Computed values

At the DFT (r2SCAN) level, tetragonal ScMo<sub>2</sub>O<sub>6</sub>(100) in No. 136 shows a surface energy of 0.79 J/m².
According to r2SCAN+rVV10, monoclinic Ba<sub>2</sub>Zr<sub>3</sub>S<sub>8</sub> in No. 12 has a density of 3.96 g/cm³, an energy above competing phases of 139 meV/atom and a cohesive energy of 5.56 eV/atom.
According to r2SCAN, against HSE06's band edges, Li on Mg's site in Mg3V2O8 in Cmce has a defect's deepest level, from the nearer band edge of 1.11 eV, a defect's acceptor level, above the valence-band top of 1.11 eV, a defect's classical barrier to capture of 1.56 eV and a peak energy of the acceptor's emission of 2.69 eV.
At the r2SCAN+rVV10 level, Zr3SiO8 in I-42m shows a net moment of 0.00 μB per atom.
According to DFT (r2SCAN), a neutral selenium vacancy in monoclinic Y<sub>5</sub>PdSe<sub>4</sub> in No. 12 (selenium-rich environment) has a defect formation energy of 4.60 eV.
According to DFT (r2SCAN), rhombohedral Zr<sub>3</sub>O in No. 155 has a bulk modulus of 141 GPa.
At the DFT (r2SCAN) level, the (001) surface of Sc4V23HgGe24 in C2 shows a surface energy of 1.63 J/m².
At the the study of a defect (r2SCAN, along one configuration coordinate) level, niobium substituting for tungsten in triclinic LaCuW<sub>2</sub>O<sub>8</sub> in No. 2 shows a defect's Huang-Rhys factor of 6.7 and a room-temperature width of the acceptor's emission band of 0.424 eV.
According to hybrid DFT (HSE06), orthorhombic Al<sub>10</sub>Ge<sub>2</sub>O<sub>19</sub> in No. 36 has an energy of formation of -2.83 eV per atom.
According to DFT (r2SCAN), orthorhombic Rb<sub>2</sub>SiSb<sub>2</sub> in No. 72 has a density of 3.72 g/cm³, an energy above competing phases of 42 meV/atom and a cohesive energy of 2.67 eV/atom.
At the G₀W₀@r2SCAN (with r2SCAN's spin-orbit coupling added) level, orthorhombic KBiClF<sub>3</sub> in No. 61 shows a calculated least direct gap by G0W0 with spin-orbit coupling of 6.79 eV and a calculated excess of the least direct gap over the band gap by G0W0 with spin-orbit coupling of 0.12 eV.
At the DFT (r2SCAN) level, orthorhombic Zr<sub>4</sub>Sn<sub>2</sub>CN(011) in No. 51 shows a work function of 3.52 eV.